r2SCAN meta-GGA run on chalcopyrite CdSiAs2, shear strain of +3% between the [110] and [001] directions finished: lowest ω_opt(Γ) (< 0 if imaginary) = 50.93 cm^-1